Simulation summary

In2TiBr6 (Fm-3m, cubic); GGA-PBE; mean atomic volume 32.0 Å3/atom
CaO2 (P6_3/mmc, hexagonal); optB86b-vdW; E_f -2.01 eV/atom; vs expt.: CaO2 (C11, I4/mmm): formation enthalpy -652.7 kJ/mol (298.15 K)